DFT results

Task: estimate the HSE06 hybrid DFT result for the (110) surface of Pt5Ag (P4/mmm) (3.9 Å film).
Answer: E_vac − EF 5.56 eV

Q: What does MGGAC give for the Nb_Mg defect in rock-salt MgO (12.5% Nb doping)?
A: The total spin moment per cell is 2.999 μB and the maximum atom-resolved spin moment is 2.127 μB.

Task: estimate the TM result for Ge substituting for P in SnP2O6F2 (P-3) (1 in 6).
Answer: calculated largest gap near EF 4.350 eV and calculated energy of the lowest unoccupied state relative to the highest occupied state 0.000 eV

Q: What does HSE06 hybrid DFT give for Rb5ClI4 (Immm)?
A: The calculated direct gap Eg,dir is 4.819 eV.